Calculated properties

* amorphous phase of In-Ga-Zn-O with 3:2:1 cation stoichiometry, O atom (bonded to 3 In and 1 Ga; 2.79 Å from the defect) at an O vacancy holding one H (charge +1; as H on metal; the missing O was bonded to 1 In, 1 Ga and 1 Zn; nearest metals Ga at 1.7 Å, In at 2.0 Å, Zn at 3.2 Å, Ga at 3.2 Å and In at 3.7 Å): DFT-r2SCAN (remark: not checked against measurements; a learned potential made the glass; includes a lasting rearrangement of the glass; without the cell's charged background, about 0.2 eV higher per unit of positive charge; with the core hole its sign may differ) O 1s binding energy shift in the initial-state approximation, relative to the O mean in the pristine film 0.14 eV, defect-induced initial-state shift in the O 1s binding energy of the same atom -0.41 eV